Computed values

| Compound | System | Functional | Remark | ⁶⁷Zn quadrupolar coupling constant C_Q [MHz] |
|---|---|---|---|---|
| amorphous 5:1:6 indium-gallium-zinc oxide | Zn atom (bonded to 4 O; 3.77 Å from the defect) at an O vacancy (charge 0; the missing O was bonded to 2 In and 2 Zn; nearest metals Zn at 1.7 Å, In at 1.8 Å, In at 2.0 Å, Zn at 2.4 Å and Zn at 3.1 Å) | LAK on r²SCAN geometries | such values missed their lab check; a learned potential made the glass | 15.2 |